First-principles data

r2SCAN gives Al substituting for Si at the coincidence interface of tetragonal MoSi2(110) with Ta-terminated WC-type TaN(0001) (substituting on the most open Si site, one solute atom per 0.71 nm², matched at 4:9 surface cells, rotated by 0.1°, TaN strained by 2.8% and 2.5%) (remark: not checked against measurements; an idealized interface, with no sites tried inside the TaN) a segregation energy from a substitutional site in bulk MoSi2 (negative if bound) of -0.27 eV.